V8Au [#139] (under biaxial strain of +2% in the (001) plane) was studied in TM, where its theoretical VBM–CBM gap equals 0.0 eV.
Within r²SCAN, GdGaAl3 [I4mm] is found to have a lowest zone-center optical phonon frequency (negative if imaginary) of 96.67 cm-1.
Within GGA-PBEsol, Fe3RuPt4 [#139] (remark: not the ground state; doubtful: the cell and its end members may not have kept one structure) is found to have a ΔH_mix relative to FePt (P4/mmm) and RuPt (P4/mmm) of 11.95 meV per atom.
Within GGA-PBEsol, Zr2Co [#140] is found to have a density of states within about 0.4 eV of the Fermi energy of 1.170 states/eV per atom.
ordered In0.375Ga0.625Sb [#119] was studied in LDA, where its formation energy per atom equals -0.1 eV/atom.
BaIr2As2 [#139] was studied in HSE06 (remark: without LO-TO splitting), where its top zone-centre optical mode equals 270 cm-1.
ordered Sn0.125Si0.375Ge0.5 [#160] was studied in HSE06, where its formation energy per atom equals 0.1 eV/atom.
Within PET-MAD-S 1.6 (machine-learned potential), BeCd2ZnSe4 [R3m] is found to have a mean atomic volume of 24 Å3/atom.